Task: estimate the HSE06 result for tetragonal ordered MgSn0.5Ge0.5Sb2 (I-4).
Answer: total magnetic moment per atom 0.00 μ_B/atom

Q: What does PBE0 give for monoclinic ThHf2O6 (C2/m)?
A: The average volume per atom is 14.5 Å³/atom.

Q: What does r2SCAN give for cubic MgGa2O4 (P213)?
A: The bulk modulus K is 187 GPa.
As measured, MgGa2O4 (spinel, Fd-3m) has a bulk modulus of 192 GPa (single crystal, 298 K, derived from measured elastic stiffnesses).

Task: estimate the r2SCAN+rVV10 result for cubic Zn3CoS4 (P-43m).
Answer: average volume per atom 19.1 Å³/atom

Task: estimate the an independent-particle absorption spectrum (r2SCAN, shifted to HSE06's gap) result for rhombohedral YSiS3 (R-3).
Answer: calculated absorption onset offset E_onset − E_g 0.07 eV, Δn at 589 nm 0.323 and refractive index at 589 nm 2.48

Q: What does r2SCAN give for a (10-1) slab of monoclinic CsAlO2 (P2/m)?
A: The E_surf is 0.42 J m⁻².

Task: estimate the an independent-particle absorption spectrum (r2SCAN, shifted to HSE06's gap) result for LiAgMgGeTe4 (I-4) (gap: HSE06, wavelength: 248, thickness: 500).
Answer: calculated absorption onset offset E_onset − E_g 0.21 eV, refractive index at 248 nm 2.72 and Δn at 248 nm 0.548

Task: estimate the r2SCAN result for the (101) surface of BaThTe3 (Pnma).
Answer: E_surf 0.24 J m⁻²

Task: estimate the r2SCAN result for MgNi2Sn (Fm-3m).
Answer: bulk modulus K 129 GPa

Task: estimate the r2SCAN result for cubic Ra2HgSn (Fm-3m).
Answer: average volume per atom 40.8 Å³/atom

Task: estimate the r2SCAN+rVV10 result for Co2AlGe2 (P-3m1).
Answer: blueshift of the highest-frequency Raman-active mode under 1% linear compression 18.8 cm⁻¹

Task: estimate the r2SCAN result for tetragonal ZnSb2O4 (P42/mbc) (remark: no self-trapped carrier was found).
Answer: electron self-trapping energy 0.00 eV

Task: estimate the Boltzmann equation in r2SCAN result for LiBC (P63/mmc) (temperature: 300).
Answer: Tr(κ_L)/3 (r2SCAN, T = 300 K) 95.6 W/(m K), lattice thermal conductivity along the least conductive direction at 300 K (BTE, r2SCAN) 27.18 W/(m K), ratio of largest to smallest principal lattice thermal conductivity at 300 K from the phonon Boltzmann equation at the r²SCAN level 4.77, mean relative phonon linewidth at 300 K (BTE, r2SCAN) 0.70 % and coherence fraction κ_C/(κ_P + κ_C) at 300 K from r2SCAN BTE calculations 0.39 %

Task: estimate the r2SCAN result for hexagonal WB3As5 (P63mc).
Answer: E_form -0.06 eV per atom

Q: What does r2SCAN give for MgSe2 (Pnnm)?
A: The density is 4.34 g cm⁻³, the decomposition energy ΔE_d (compound minus competing phases) is 40 meV per atom and the cohesive energy per atom is 3.21 eV per atom.

Q: What does r2SCAN+rVV10 give for MoO2F (P4/mmm)?
A: The E_form is -2.27 eV per atom.